{"formula": "the reaction Al(C2H5)2(hfac)* → Al(C2H5)2* + hfac* on Al/Cu-terminated θ-CuAl2(101)", "case": "hfac: hexafluoroacetylacetonate", "xc": "optB88-vdW//rev-vdW-DF2", "remark": "the same calculation in rev-vdW-DF2 missed its lab check; the path may rise further; only an estimate, as no saddle converged", "activation energy (Ea) relative to the adsorbed reactant state [eV]": 0.99, "Ea,app (from the gas-phase reactant) [eV]": -1.07}
{"formula": "loss of one Cl atom from adsorbed Al(CH3)3Cl to the Rh(100) surface, leaving Al(CH3)3* and Cl*", "xc": "RPBE//rev-vdW-DF2", "remark": "further bonds break past the saddle", "activation energy (Ea) relative to the adsorbed reactant state [eV]": 0.44}
{"formula": "reaction IrCp(CO)2* → Ir(cyclo[CCHCHCHCH])(CO)2* + H* on Ir(111) precovered with 1.9 (Cp) per nm²", "case": "slab area 1.61 × 10⁻¹⁴ cm² per cell", "xc": "RPBE//rev-vdW-DF2", "remark": "an adsorbate's ring lies on the surface, and has nearly left its metal; the layer has a lower arrangement that the search missed", "activation energy (Ea) relative to the adsorbed reactant state [eV]": 0.53}
{"formula": "dissociation of adsorbed MoOF4 into adsorbed MoF4 and O on CH3-precovered Mo(110) (7.1 CH3 per nm²)", "case": "slab area 1.12 × 10⁻¹⁴ cm² per cell", "xc": "optB88-vdW//rev-vdW-DF2", "remark": "the same calculation in rev-vdW-DF2 missed its lab check on clean surfaces' barriers; the layer rearranges into a higher form than its reference, and a lower one may exist", "activation energy (Ea) relative to the adsorbed reactant state [eV]": 0.33, "transition-state energy relative to that on the clean surface, both referenced to the gas phase [eV]": 2.02}
{"formula": "SiCl3N(C(CH3)(NCH3))(CH3)(ads) → SiCl2N(C(CH3)(NCH3))(CH3)(ads) + Cl(ads) on NiSi(010) with Ni/Si termination (axes b < a < c)", "xc": "rev-vdW-DF2", "remark": "this method missed its lab check; a lower, chelated state may have been missed; the saddle is mainly another motion than the bond's breaking", "activation energy (Ea) relative to the adsorbed reactant state [eV]": 0.59}
{"formula": "elementary step CH3C* → CH3* + C* on RuAl(110) with mixed Al/Ru termination", "xc": "optB88-vdW//rev-vdW-DF2", "remark": "the same calculation in rev-vdW-DF2 missed its lab check", "activation energy (Ea) relative to the adsorbed reactant state [eV]": 1.67}
{"formula": "HCHO* → HCO* + H* step on the (0001) facet of Ru precovered with 2.9 TMM per nm²", "case": "1.02 nm² cell, tmm: trimethylenemethane", "xc": "rev-vdW-DF2", "remark": "this method missed its lab check on clean surfaces' barriers", "activation energy (Ea) relative to the adsorbed reactant state [eV]": 0.19, "transition-state energy relative to that on the clean surface, both referenced to the gas phase [eV]": 0.37}
{"formula": "reaction Co(tmeda)Cl2* → Co(CH3N(CH3)CH2CHN(CH3)CH3)Cl2* + H* on Co/Si-terminated CoSi2(110)", "case": "tmeda: tetramethylethylenediamine", "xc": "r2SCAN+rVV10//rev-vdW-DF2", "remark": "the same calculation in rev-vdW-DF2 missed its lab check; a much lower path may exist; further bonds break past the saddle", "activation energy (Ea) relative to the adsorbed reactant state [eV]": 1.14, "Ea,app (from the gas-phase reactant) [eV]": -0.75}